Calculated properties

We ran rev-vdW-DF2 on the reaction Mo((CH3)3CN)2(N(CH3)2)2* → Mo((CH3)3CN)(N(CH3)2)2* + (CH3)3CN* on Mo(110) precovered with 4.6 O per nm² (1.75 nm² cell) (remark: this method missed its lab check on clean surfaces' barriers) and found that its activation barrier from the adsorbed reactant is 0.50 eV, its energy of the transition state relative to the gas-phase reactant is -3.59 eV and its energy of the transition state less that on the clean surface, both relative to the gas is 0.63 eV.